Relaxed structures from a DFT study of Si on C's site near the interface of Al2O3 on 4H-SiC(0001)

They can include metastable forms and reference structures, such as a clean host or a free molecule. Learned potentials proposed many of the starting structures, and made any amorphous part.

A periodic cell (Al50C74H4O81Si76), relaxed in r2SCAN:
285
Lattice="11.0974 0 0 -0.4268 11.0892 0 0.2194 0.2714 24.2736" pbc="T T T"
C 8.189 0.836 0.131
C 10.312 3.114 0.23
C 7.316 3.775 0.236
C 4.272 4.49 0.183
C 6.477 6.709 0.19
C 0.374 8.246 0.217
C 8.665 8.964 0.249
C 5.63 9.733 0.167
C 0.013 0.176 0.267
C 5.184 1.58 0.33
C 2.22 2.402 0.349
C 2.579 10.607 0.261
C 1.223 5.22 0.376
C 9.44 6.015 0.432
Si 6.52 0.344 0.807
Si 8.613 2.545 0.801
Si 4.818 6.164 0.827
Si 6.889 8.455 0.783
Si 0.854 9.962 0.807
Si 0.461 1.893 0.883
Si 5.626 3.311 0.865
Si 7.724 5.477 0.896
Si 1.513 6.962 0.886
Si 3.985 9.384 0.887
Si 8.991 10.729 0.885
Si 3.501 1.167 1.002
Si 2.629 4.097 1.005
Si 9.864 7.725 1.004
Si 10.652 4.737 1.064
C 6.466 0.345 2.73
C 8.596 2.56 2.736
C 4.73 6.271 2.72
C 6.896 8.482 2.707
C 0.901 9.983 2.726
C 3.47 1.114 2.837
C 0.491 1.854 2.78
C 5.596 3.317 2.764
C 2.609 4.07 2.849
C 7.72 5.516 2.786
C 1.744 7.009 2.76
C 9.865 7.747 2.849
C 3.889 9.249 2.754
C 9.01 10.705 2.772
C 10.704 4.781 2.891
Si 1.749 0.605 3.411
Si 9.867 1.343 3.402
Si 6.891 2.07 3.38
Si 8.984 4.272 3.443
Si 6.021 5.032 3.41
Si 3.035 5.796 3.422
Si 8.144 7.246 3.417
Si 5.182 8 3.362
Si 2.174 8.749 3.377
Si 10.295 9.486 3.413
Si 7.308 10.205 3.387
Si 4.343 10.964 3.415
Si 3.907 2.838 3.452
Si 0.902 3.553 3.471
Si 0.036 6.513 3.468
C 1.754 0.593 5.3
C 9.867 1.34 5.298
C 6.877 2.071 5.282
C 3.896 2.821 5.326
C 0.907 3.55 5.341
C 8.998 4.285 5.324
C 6.015 5.038 5.297
C 3.037 5.784 5.307
C 0.053 6.511 5.336
C 8.15 7.25 5.303
C 5.171 7.99 5.266
C 2.182 8.73 5.279
C 10.298 9.477 5.299
C 7.304 10.2 5.283
C 4.322 10.947 5.296
Si 6.456 0.343 5.92
Si 3.463 1.086 5.929
Si 0.477 1.819 5.944
Si 8.576 2.56 5.937
Si 5.608 3.309 5.933
Si 2.614 4.053 5.949
Si 7.724 5.527 5.938
Si 4.745 6.272 5.931
Si 1.759 7.009 5.946
Si 9.861 7.752 5.933
Si 6.872 8.482 5.926
Si 3.891 9.219 5.92
Si 0.906 9.957 5.931
Si 9.011 10.702 5.924
Si 10.714 4.779 5.954
C 6.446 0.336 7.799
C 3.464 1.081 7.807
C 0.481 1.813 7.822
C 8.573 2.557 7.819
C 5.611 3.309 7.812
C 2.615 4.043 7.827
C 10.715 4.774 7.829
C 7.733 5.526 7.812
C 4.745 6.265 7.813
C 1.757 6.992 7.826
C 9.862 7.745 7.805
C 6.869 8.475 7.807
C 3.887 9.214 7.811
C 0.909 9.943 7.811
C 9.008 10.696 7.805
Si 8.142 0.826 8.446
Si 5.176 1.577 8.43
Si 10.285 3.038 8.446
Si 4.327 4.536 8.449
Si 8.575 8.969 8.447
Si 10.725 11.168 8.446
Si 2.192 2.312 8.452
Si 7.313 3.815 8.466
Si 1.327 5.263 8.467
Si 9.438 6.025 8.455
Si 6.455 6.75 8.462
Si 3.463 7.49 8.46
Si 0.471 8.219 8.457
Si 5.596 9.702 8.461
Si 2.609 10.45 8.457
C 8.123 0.814 10.336
C 5.176 1.584 10.296
C 10.273 3.018 10.321
C 4.328 4.524 10.339
C 9.452 6.033 10.322
C 6.458 6.741 10.339
C 0.476 8.2 10.346
C 8.57 8.969 10.32
C 10.73 11.147 10.329
C 2.2 2.311 10.355
C 7.322 3.829 10.374
C 1.323 5.237 10.367
C 3.453 7.48 10.353
C 5.588 9.694 10.359
C 2.609 10.454 10.357
Si 0.477 1.794 10.912
Si 8.557 2.534 10.907
Si 5.621 3.299 10.928
Si 2.623 4.034 10.949
Si 8.998 10.683 10.919
Si 6.408 0.331 10.982
Si 3.488 1.093 10.96
Si 10.682 4.757 10.957
Si 7.775 5.577 11.039
Si 4.759 6.257 10.955
Si 1.745 6.956 10.965
Si 9.852 7.753 10.973
Si 6.869 8.457 11.005
Si 3.884 9.202 10.962
Si 0.91 9.91 10.975
H 0.515 1.749 12.386
H 4.729 6.229 12.444
O 10.552 4.676 12.537
O 6.193 0.396 12.615
O 3.633 1.17 12.636
O 8.442 2.46 12.561
O 5.609 3.208 12.593
O 2.774 4.023 12.622
O 1.806 6.9 12.616
O 9.734 7.912 12.622
O 6.897 8.325 12.601
O 3.8 9.296 12.604
O 0.909 9.704 12.616
O 9.067 10.744 12.551
O 7.958 5.747 12.661
Al 4.255 10.852 13.484
Al 4.026 2.898 13.559
Al 8.069 7.426 13.577
Al 6.898 2.341 13.746
Al 9.365 4.071 13.69
Al 1.98 8.449 13.704
Al 10.127 9.407 13.734
Al 9.574 1.027 13.777
Al 2.551 5.383 13.952
O 10.341 2.595 14.145
O 10.466 11.085 14.442
O 7.967 1.022 14.6
O 5.142 1.947 14.639
O 7.735 3.752 14.574
O 8.655 8.883 14.638
O 2.719 10.096 14.617
O 3.934 4.357 14.714
O 2.845 7.037 14.711
O 0.453 8.724 14.778
O 2.033 1.624 14.883
O 1.257 4.507 14.938
Al 1.094 10.998 14.877
Al 0.718 2.756 15.081
O 9.747 5.204 15.067
O 7.596 6.785 15.24
O 5.127 10.54 15.151
Al 7.907 5.104 15.737
Al 6.71 11.17 15.781
Al 0.137 5.469 15.952
Al 3.848 9.57 16.062
Al 4.759 1.288 16.241
Al 8.097 8.333 16.261
Al 4.452 4.306 16.397
Al 2.92 7.12 16.482
O 10.977 2.314 16.645
O 1.004 6.843 16.612
O 4.617 7.987 16.59
Al 0.362 8.554 16.614
O 0.618 10.598 16.618
O 6.231 4.308 16.723
O 6.412 1.343 16.902
O 2.351 8.825 16.887
O 7.378 9.999 16.879
O 4.038 2.689 17.116
O 9.688 8.423 17.142
O 3.507 11.041 17.113
O 3.264 5.439 17.2
O 8.807 4.996 17.341
Al 0.261 0.861 17.543
O 0.319 4.633 17.555
Al 6.893 2.908 17.675
O 7.194 7.413 17.733
Al 10.029 3.513 17.752
Al 1.917 10.357 17.908
O 8.562 2.516 18.051
Al 5.413 7.726 18.22
Al 1.867 5.045 18.314
O 1.852 0.997 18.398
Al 8.517 6.402 18.395
O 9.697 11.159 18.521
Al 3.26 2.052 18.57
O 0.606 8.931 18.585
Al 7.091 10.291 18.645
O 5.515 9.517 18.826
O 3.72 7.601 19.023
Al 9.898 8.991 18.983
O 2.353 3.485 19.165
O 10.626 2.623 19.276
O 6.217 3.387 19.339
Al 9.212 1.381 19.401
O 9.726 7.191 19.411
Al 2.033 8.088 19.404
O 4.579 1.17 19.53
O 1.573 6.262 19.549
O 2.635 9.896 19.489
O 7.363 0.789 19.564
O 5.588 6.367 19.63
O 8.155 9.298 19.573
Al 4.261 10.463 19.592
O 8.193 5.368 19.832
Al 6.531 4.991 20.027
Al 0.999 2.863 20.169
Al 6.029 1.978 20.419
Al 4.173 6.931 20.651
Al 9.384 6.292 20.941
O 10.17 9.518 20.913
O 9.698 0.964 21.134
O 1.598 1.42 21.087
O 0.713 4.24 21.209
O 2.529 7.835 21.198
Al 8.445 9.174 21.346
Al 1.529 5.991 21.376
O 4.378 10.173 21.362
O 3.438 5.466 21.499
Al -0.163 11.175 21.547
O 4.536 2.611 21.617
O 10.981 6.923 21.727
O 8.111 7.397 21.678
O 7.319 2.308 21.793
O 6.434 5.037 21.864
O 5.349 7.816 21.948
Al 2.775 9.485 21.999
O 1.086 9.881 22.04
O 7.196 10.336 21.953
Al 3.085 1.572 22.094
O 9.275 4.727 22.087
Al 8.385 0.892 22.36
Al 7.713 3.927 22.547
Al 4.042 4.157 22.546
Al 6.685 6.762 22.49
Al -0.098 8.586 22.473
Al 5.65 9.617 22.463
Al 10.888 4.236 22.725
O 9.311 9.182 23.111
O 2.95 11.174 23.096
O 11.099 0.69 23.166
O 2.666 2.922 23.173
O 1.213 5.339 23.236
H 5.377 1.854 23.511
H 9.715 6.326 23.619
Si 3.523 7.915 23.886

A periodic cell (Al50C74H4O81Si76, charge +2, net moment 2 μB), relaxed in r2SCAN:
285
Lattice="11.0974 0 0 -0.4268 11.0892 0 0.2194 0.2714 24.2736" pbc="T T T"
C 8.194 0.815 0.116
C 10.317 3.091 0.2
C 7.33 3.762 0.206
C 4.31 4.399 0.217
C 6.539 6.672 0.225
C 0.409 8.28 0.199
C 5.642 9.69 0.189
C 0.041 0.109 0.284
C 5.196 1.533 0.332
C 8.657 8.938 0.269
C 2.548 10.659 0.312
C 2.206 2.406 0.359
C 1.25 5.216 0.376
C 9.482 6.001 0.426
Si 6.533 0.309 0.825
Si 8.614 2.526 0.79
Si 6.898 8.429 0.823
Si 3.94 9.49 0.791
Si 0.458 1.861 0.861
Si 5.657 3.25 0.879
Si 7.771 5.447 0.914
Si 4.934 6.042 0.885
Si 0.865 9.962 0.915
Si 8.997 10.704 0.875
Si 3.488 1.194 1.009
Si 2.634 4.072 1.024
Si 1.464 6.979 0.955
Si 9.877 7.727 1.003
Si 10.667 4.716 1.068
C 6.476 0.307 2.731
C 8.603 2.528 2.724
C 4.757 6.213 2.744
C 6.904 8.447 2.722
C 3.863 9.176 2.658
C 3.474 1.09 2.836
C 0.492 1.814 2.761
C 5.618 3.275 2.771
C 7.743 5.477 2.794
C 1.734 6.974 2.794
C 9.88 7.719 2.848
C 0.909 9.947 2.784
C 9.018 10.675 2.764
C 2.618 4.037 2.856
C 10.715 4.745 2.888
Si 5.187 7.958 3.346
Si 1.755 0.58 3.43
Si 9.872 1.311 3.402
Si 6.903 2.031 3.392
Si 6.048 4.984 3.435
Si 3.046 5.758 3.435
Si 8.157 7.211 3.427
Si 2.174 8.71 3.402
Si 10.293 9.456 3.436
Si 7.318 10.171 3.397
Si 4.342 10.923 3.387
Si 3.923 2.806 3.464
Si 0.909 3.513 3.473
Si 8.997 4.232 3.453
Si 0.033 6.477 3.494
C 1.76 0.566 5.307
C 9.873 1.308 5.297
C 6.886 2.034 5.288
C 3.908 2.789 5.331
C 0.914 3.515 5.34
C 9.009 4.249 5.329
C 6.029 5.001 5.31
C 3.046 5.75 5.312
C 8.158 7.216 5.308
C 5.171 7.96 5.253
C 2.193 8.695 5.289
C 10.3 9.445 5.312
C 7.313 10.167 5.285
C 4.324 10.9 5.274
C 0.055 6.476 5.35
Si 6.46 0.305 5.921
Si 3.471 1.052 5.93
Si 8.585 2.525 5.947
Si 5.619 3.273 5.946
Si 4.754 6.24 5.936
Si 9.865 7.719 5.949
Si 6.876 8.449 5.928
Si 3.898 9.183 5.927
Si 0.912 9.927 5.939
Si 9.015 10.672 5.934
Si 0.481 1.79 5.952
Si 2.622 4.018 5.956
Si 10.721 4.743 5.966
Si 7.737 5.492 5.95
Si 1.767 6.974 5.956
C 6.448 0.303 7.801
C 3.473 1.05 7.807
C 0.487 1.784 7.825
C 8.579 2.526 7.827
C 5.619 3.277 7.821
C 2.623 4.012 7.831
C 10.723 4.742 7.837
C 7.742 5.495 7.821
C 4.754 6.235 7.817
C 1.765 6.96 7.831
C 9.868 7.715 7.815
C 6.872 8.444 7.81
C 3.895 9.183 7.815
C 0.916 9.913 7.816
C 9.011 10.668 7.81
Si 5.182 1.547 8.438
Si 10.729 11.141 8.445
Si 8.144 0.796 8.452
Si 2.199 2.282 8.456
Si 10.29 3.008 8.454
Si 7.32 3.785 8.476
Si 4.334 4.506 8.455
Si 1.335 5.232 8.472
Si 9.446 5.994 8.463
Si 6.464 6.719 8.471
Si 3.471 7.459 8.465
Si 0.479 8.188 8.461
Si 8.579 8.941 8.45
Si 5.599 9.671 8.47
Si 2.617 10.42 8.458
C 8.123 0.788 10.346
C 5.181 1.557 10.306
C 10.278 2.992 10.329
C 4.334 4.496 10.346
C 9.461 6.005 10.33
C 0.487 8.172 10.349
C 8.575 8.944 10.323
C 10.732 11.124 10.325
C 2.204 2.284 10.361
C 7.328 3.802 10.386
C 1.332 5.21 10.371
C 6.468 6.711 10.352
C 3.46 7.451 10.358
C 5.588 9.663 10.374
C 2.615 10.429 10.359
Si 0.481 1.768 10.916
Si 8.563 2.509 10.914
Si 5.626 3.272 10.936
Si 9.003 10.661 10.918
Si 6.409 0.302 10.992
Si 3.491 1.069 10.965
Si 2.629 4.007 10.955
Si 10.694 4.73 10.962
Si 7.788 5.548 11.05
Si 4.767 6.228 10.962
Si 1.754 6.925 10.969
Si 9.861 7.727 10.966
Si 6.876 8.431 11.01
Si 3.88 9.171 10.968
Si 0.912 9.891 10.957
H 0.511 1.721 12.392
O 10.582 4.653 12.545
H 4.731 6.202 12.453
O 6.186 0.36 12.627
O 3.629 1.154 12.645
O 8.454 2.448 12.577
O 5.613 3.188 12.607
O 2.775 4.009 12.634
O 1.831 6.871 12.629
O 9.751 7.898 12.616
O 6.911 8.3 12.609
O 3.753 9.261 12.622
O 0.898 9.7 12.601
O 9.088 10.737 12.553
O 7.995 5.712 12.679
Al 4.246 10.84 13.487
Al 4.021 2.894 13.567
Al 8.114 7.426 13.557
Al 9.36 4.077 13.674
Al 2.02 8.474 13.66
Al 10.168 9.435 13.678
Al 9.576 1.038 13.773
Al 6.902 2.343 13.754
Al 2.552 5.406 13.93
O 10.334 2.607 14.183
O 10.487 11.108 14.437
O 7.966 1.02 14.612
O 7.731 3.753 14.599
O 8.706 8.909 14.614
O 2.721 10.137 14.619
O 5.133 1.931 14.652
O 3.929 4.375 14.728
O 2.877 7.067 14.722
O 0.474 8.733 14.741
O 2.051 1.655 14.917
Al 1.103 11.037 14.877
O 1.269 4.531 14.971
Al 0.725 2.779 15.086
O 9.751 5.216 15.061
O 7.629 6.82 15.245
O 5.133 10.482 15.162
Al 7.937 5.128 15.715
Al 6.688 11.174 15.778
Al 0.13 5.474 15.965
Al 3.809 9.592 16.067
Al 8.163 8.377 16.209
Al 4.732 1.318 16.255
Al 4.427 4.35 16.41
Al 2.836 7.134 16.476
Al 0.37 8.594 16.535
O 0.961 6.867 16.624
O 0.61 10.612 16.629
O 11.009 2.348 16.688
O 6.209 4.366 16.761
O 4.529 8 16.8
O 2.288 8.836 16.838
O 6.392 1.355 16.917
O 7.369 10 16.892
O 4.021 2.725 17.129
O 9.724 8.476 17.143
O 3.5 11.051 17.122
O 8.845 5.012 17.329
O 3.254 5.509 17.254
Al 0.265 0.864 17.561
O 0.316 4.698 17.634
Al 6.86 2.94 17.67
O 7.299 7.428 17.708
Al 10.033 3.536 17.754
Al 1.925 10.311 17.92
O 8.53 2.573 18.077
Al 5.644 7.799 18.146
Al 1.866 5.158 18.37
Al 8.617 6.427 18.352
O 1.857 0.964 18.458
Al 3.234 2.077 18.566
O 9.66 11.207 18.557
O 0.567 9.106 18.719
Al 7.124 10.331 18.659
O 5.567 9.469 18.891
Al 9.868 9.065 18.951
O 2.341 3.534 19.174
O 10.593 2.66 19.294
O 6.153 3.458 19.346
O 2.84 9.66 19.34
Al 9.172 1.454 19.418
O 9.805 7.216 19.39
O 4.555 1.181 19.515
O 5.288 6.517 19.507
O 7.343 0.813 19.577
O 1.773 6.456 19.632
O 8.158 9.294 19.587
Al 4.324 10.487 19.597
O 8.075 5.528 19.786
Al 6.417 5.12 19.927
Al 1.663 8.387 19.951
Al 0.979 2.901 20.141
Al 5.969 2.032 20.426
Al 9.412 6.338 20.909
Al 4.316 6.882 20.985
O 10.124 9.629 20.97
O 1.527 1.455 21.082
O 9.673 1.085 21.194
O 0.687 4.282 21.185
O 2.941 7.928 21.248
Al 1.555 5.902 21.416
Al 8.441 9.194 21.381
O 4.454 10.297 21.388
O 1.254 9.588 21.524
Al 10.847 11.261 21.452
O 4.501 2.58 21.624
O 3.457 5.394 21.555
O 0.013 7.027 21.651
O 8.192 7.412 21.681
O 7.271 2.355 21.776
O 6.397 5.132 21.791
O 5.544 7.85 21.934
O 9.265 4.776 22.021
O 7.211 10.369 21.951
Al 3.009 1.589 22.101
Al 2.918 9.606 22.077
Al 8.311 0.935 22.364
Al 7.68 3.976 22.498
Al -0.078 8.689 22.489
Al 5.695 9.631 22.493
Al 4.058 4.08 22.611
Al 6.813 6.782 22.551
Al 10.851 4.248 22.721
O 9.287 9.124 23.132
O 2.762 11.18 23.081
O -0.127 11.331 23.145
O 2.635 2.942 23.171
O 1.183 5.346 23.235
H 5.393 1.808 23.512
H 9.734 6.319 23.612
O 3.687 8.869 23.561
Si 3.521 7.245 23.889

A periodic cell (Al50C74H4O81Si76), relaxed in r2SCAN:
285
Lattice="11.0974 0 0 -0.4268 11.0892 0 0.2194 0.2714 24.2736" pbc="T T T"
C 8.181 0.796 0.126
C 10.309 3.065 0.222
C 7.323 3.734 0.223
C 4.311 4.362 0.206
C 6.578 6.643 0.231
C 0.373 8.245 0.216
C 5.656 9.656 0.214
C 0.037 0.1 0.293
C 5.191 1.492 0.334
C 8.661 8.919 0.27
C 2.54 10.571 0.278
C 2.2 2.362 0.371
C 1.26 5.186 0.393
C 9.49 5.97 0.439
Si 3.924 9.348 0.731
Si 6.518 0.268 0.833
Si 8.607 2.506 0.795
Si 4.889 6.095 0.783
Si 1.585 6.998 0.837
Si 6.908 8.402 0.807
Si 0.451 1.842 0.879
Si 5.632 3.229 0.867
Si 7.777 5.43 0.913
Si 0.849 9.917 0.884
Si 8.992 10.682 0.865
Si 3.484 1.122 0.984
Si 2.644 4.053 1.013
Si 9.886 7.706 1
Si 10.693 4.706 1.065
C 6.477 0.289 2.741
C 8.603 2.508 2.735
C 4.764 6.195 2.71
C 6.913 8.425 2.722
C 3.871 9.163 2.66
C 3.472 1.059 2.824
C 0.492 1.797 2.777
C 5.617 3.25 2.77
C 7.747 5.454 2.8
C 1.743 6.957 2.753
C 0.909 9.925 2.77
C 9.021 10.659 2.763
C 2.624 4.015 2.854
C 10.719 4.725 2.893
C 9.878 7.698 2.852
Si 5.185 7.934 3.322
Si 1.756 0.553 3.416
Si 9.872 1.293 3.4
Si 6.9 2.014 3.386
Si 3.923 2.782 3.445
Si 9.002 4.218 3.447
Si 6.036 4.975 3.404
Si 3.054 5.753 3.398
Si 8.162 7.189 3.419
Si 2.183 8.679 3.374
Si 10.298 9.433 3.421
Si 7.319 10.148 3.387
Si 4.34 10.889 3.371
Si 0.915 3.501 3.466
Si 0.059 6.467 3.459
C 5.175 7.942 5.248
C 1.762 0.548 5.304
C 9.875 1.292 5.301
C 6.888 2.018 5.29
C 3.909 2.768 5.323
C 0.918 3.5 5.34
C 9.012 4.232 5.33
C 6.029 4.984 5.299
C 3.05 5.736 5.297
C 0.061 6.462 5.336
C 8.161 7.198 5.309
C 2.194 8.679 5.28
C 10.303 9.429 5.308
C 7.316 10.15 5.284
C 4.326 10.884 5.272
Si 6.461 0.289 5.91
Si 3.475 1.034 5.918
Si 0.485 1.774 5.941
Si 8.586 2.51 5.939
Si 5.62 3.259 5.931
Si 2.627 4.005 5.938
Si 7.735 5.475 5.936
Si 4.756 6.224 5.917
Si 1.771 6.958 5.936
Si 9.87 7.7 5.932
Si 6.878 8.43 5.916
Si 3.9 9.165 5.91
Si 0.916 9.908 5.925
Si 9.017 10.654 5.924
Si 10.726 4.732 5.951
C 6.449 0.289 7.799
C 3.475 1.037 7.804
C 0.489 1.771 7.823
C 8.58 2.512 7.826
C 5.62 3.264 7.816
C 2.626 4 7.823
C 10.726 4.731 7.832
C 7.743 5.481 7.817
C 4.756 6.222 7.812
C 1.768 6.947 7.824
C 9.871 7.702 7.809
C 6.875 8.43 7.808
C 3.896 9.169 7.81
C 0.918 9.899 7.812
C 9.014 10.654 7.808
Si 8.146 0.783 8.444
Si 5.184 1.534 8.429
Si 2.202 2.271 8.446
Si 10.293 2.997 8.446
Si 4.336 4.494 8.444
Si 8.582 8.927 8.442
Si 2.619 10.407 8.45
Si 10.731 11.127 8.438
Si 7.321 3.772 8.466
Si 1.338 5.221 8.461
Si 9.448 5.982 8.453
Si 6.466 6.705 8.461
Si 3.473 7.447 8.455
Si 0.482 8.174 8.451
Si 5.601 9.656 8.461
C 8.123 0.777 10.341
C 5.182 1.548 10.302
C 10.278 2.983 10.328
C 4.335 4.487 10.341
C 9.463 5.997 10.324
C 6.471 6.7 10.35
C 0.489 8.161 10.347
C 8.578 8.934 10.322
C 10.733 11.113 10.322
C 2.206 2.277 10.357
C 7.329 3.793 10.381
C 1.335 5.203 10.367
C 3.462 7.441 10.356
C 5.589 9.651 10.371
C 2.616 10.42 10.357
Si 0.483 1.758 10.909
Si 8.561 2.498 10.906
Si 5.626 3.264 10.929
Si 2.63 4 10.95
Si 9.002 10.652 10.914
Si 6.409 0.291 10.986
Si 3.493 1.062 10.961
Si 10.697 4.724 10.952
Si 7.793 5.538 11.043
Si 4.768 6.217 10.955
Si 1.757 6.917 10.969
Si 9.864 7.72 10.965
Si 6.879 8.42 11.005
Si 3.881 9.162 10.965
Si 0.913 9.88 10.953
H 0.515 1.711 12.385
H 4.732 6.19 12.446
O 10.591 4.665 12.537
O 9.08 10.736 12.55
O 6.183 0.346 12.619
O 3.63 1.152 12.64
O 8.44 2.439 12.57
O 5.611 3.191 12.603
O 2.773 4.013 12.632
O 1.837 6.87 12.634
O 9.755 7.897 12.619
O 6.918 8.286 12.605
O 3.752 9.256 12.62
O 0.894 9.688 12.599
O 8.013 5.699 12.677
Al 4.249 10.835 13.488
Al 4.013 2.904 13.564
Al 8.122 7.43 13.566
Al 9.354 4.117 13.666
Al 2.018 8.491 13.674
Al 10.172 9.442 13.689
Al 9.567 1.054 13.759
Al 6.904 2.36 13.757
Al 2.549 5.429 13.928
O 10.325 2.63 14.152
O 10.486 11.129 14.418
O 7.96 1.031 14.611
O 5.128 1.939 14.639
O 7.732 3.772 14.595
O 8.711 8.908 14.621
O 2.72 10.152 14.612
O 3.932 4.402 14.724
O 2.875 7.092 14.732
O 0.477 8.765 14.769
O 2.038 1.686 14.893
Al 1.099 11.06 14.882
O 1.263 4.561 14.964
Al 0.709 2.81 15.068
O 9.755 5.242 15.056
O 5.151 10.462 15.146
O 7.618 6.829 15.243
Al 7.928 5.142 15.73
Al 6.681 11.189 15.786
Al 0.13 5.504 15.976
Al 3.822 9.614 16.077
Al 8.156 8.392 16.226
Al 4.723 1.376 16.254
Al 4.425 4.403 16.413
Al 2.837 7.167 16.491
O 0.968 6.899 16.63
Al 0.372 8.628 16.589
O 0.591 10.662 16.627
O 10.972 2.39 16.652
O 6.213 4.388 16.757
O 4.529 8.004 16.824
O 6.383 1.388 16.898
O 2.305 8.881 16.86
O 7.378 10.023 16.892
O 4.015 2.782 17.112
O 3.482 11.106 17.063
O 9.716 8.484 17.159
O 8.859 5.059 17.322
O 3.24 5.54 17.265
Al 0.232 0.927 17.563
O 0.319 4.724 17.635
Al 6.835 2.957 17.697
Al 10.021 3.574 17.749
O 7.294 7.448 17.716
Al 1.915 10.409 17.899
O 8.516 2.618 18.069
Al 5.631 7.787 18.203
O 1.839 1.065 18.399
Al 1.855 5.197 18.409
Al 8.629 6.466 18.371
O 9.641 11.236 18.546
Al 3.235 2.142 18.558
O 0.589 9.1 18.672
Al 7.137 10.32 18.674
O 5.552 9.496 18.86
Al 9.895 9.071 18.994
O 10.595 2.648 19.248
O 2.326 3.568 19.174
O 4.577 1.251 19.434
Al 9.133 1.475 19.402
O 6.157 3.475 19.363
O 9.827 7.23 19.411
O 2.763 9.924 19.374
O 7.346 0.817 19.545
O 5.334 6.491 19.528
O 8.174 9.292 19.606
Al 4.349 10.556 19.585
O 1.704 6.473 19.676
O 8.117 5.519 19.782
Al 1.754 8.408 19.901
Al 6.452 5.134 19.951
Al 0.971 2.884 20.119
Al 5.908 2.06 20.461
Al 9.445 6.309 20.933
O 3.274 8.098 20.858
O 1.489 1.417 21.042
O 10.164 9.697 20.953
Al 4.391 6.835 21.102
O 9.603 1.157 21.195
O 0.65 4.23 21.184
O 3.425 5.296 21.428
Al 8.472 9.2 21.414
O 4.54 10.458 21.355
Al 11.151 0.26 21.482
Al 1.544 5.829 21.454
O 1.328 9.279 21.549
O 4.44 2.552 21.615
O -0.037 6.914 21.721
O 8.273 7.408 21.702
O 7.209 2.357 21.791
O 6.425 5.162 21.795
O 5.707 7.908 21.854
Al 3.006 9.607 21.927
O 9.246 4.725 22.03
O 7.226 10.373 21.964
Al 2.954 1.549 22.109
Al 8.249 0.942 22.383
Al 7.656 3.973 22.526
Al -0.029 8.588 22.53
Al 5.678 9.627 22.508
Al 3.985 4.066 22.61
Al 6.874 6.814 22.568
Al 10.833 4.212 22.743
O 2.718 11.128 23.032
O 0.33 0.354 23.142
O 9.332 9.158 23.125
O 2.588 2.898 23.173
O 1.2 5.254 23.241
O 3.855 8.942 23.346
H 5.39 1.765 23.513
H 9.748 6.291 23.625
Si 3.558 7.273 23.705
